{"compound": "Hf3ZrPd4Ge4", "space_group": "Pm", "system": "(001) biaxial strain, ε = +1%", "method": "PBEsol", "volume per atom [Å3/atom]": 17}
{"compound": "FeC4O4", "space_group": "Ibam", "system": "under uniaxial strain of -2% in the [100] direction", "method": "r2SCAN+rVV10", "volume per atom [Å3/atom]": 13}
{"compound": "PbSbSe2I", "space_group": "C2/m", "system": "pressure: 3 GPa", "method": "PBEsol", "volume per atom [Å3/atom]": 29}
{"compound": "MnFe3PdNi3", "space_group": "Imm2", "method": "PBEsol", "volume per atom [Å3/atom]": 12}
{"compound": "BaTa2As2O11", "space_group": "R-3m", "method": "SevenNet-l3i5 (machine-learned potential)", "volume per atom [Å3/atom]": 16}
{"compound": "Sc6Bi2SbTe3", "space_group": "C2/m", "system": "(001) biaxial strain, ε = -3%", "method": "r2SCAN+SOC", "volume per atom [Å3/atom]": 25}
{"compound": "Ti2CrRuN4", "space_group": "P3m1", "method": "SevenNet-0 (machine-learned potential)", "volume per atom [Å3/atom]": 10}
{"compound": "Y2SnTe4", "space_group": "Cm", "method": "r2SCAN", "volume per atom [Å3/atom]": 35}